Computed values

LAK ΔSCF on r2SCAN geometries predicts that an In atom (with a share of the trapped electrons; neighbours O at 2.13, 2.18, 2.20 and 2.23 Å; nearest metal In at 2.85 Å; 1.86 Å from the defect) at an O vacancy holding one H (charge -1; as H on metal; the missing O was bonded to 3 In; nearest metals In at 1.9 Å, In at 2.0 Å, In at 2.7 Å, Zn at 3.0 Å and Zn at 3.1 Å) in a-InZnO (In:Zn = 2:1) (remark: not checked against measurements; a learned potential made the glass; it may ionize in a larger cell; metals trap two of the electrons, and in HSE06 such forms are almost never as stable as charge +1; without the cell's charged background, about 0.2 eV higher per unit of positive charge) has a core-level In 3d binding-energy shift (relative to its element's mean in the defect-free film) of -0.48 eV. r2SCAN ΔSCF gives an In atom (with a share of the trapped electrons; neighbours O at 2.04, 2.17, 2.27, 2.39 and 2.56 Å; nearest metal Ga at 2.90 Å; 1.94 Å from the defect) at an O vacancy (charge 0; the missing O was bonded to 3 In and 1 Ga; nearest metals Ga at 1.7 Å, In at 1.9 Å, In at 2.4 Å, In at 2.9 Å and In at 3.5 Å) in a-In–Ga–Zn–O with cation ratio In:Ga:Zn = 10:1:1 (remark: not checked against measurements; a learned potential made the glass) a core-level In 3d binding-energy shift (relative to its element's mean in the defect-free film) of -0.24 eV.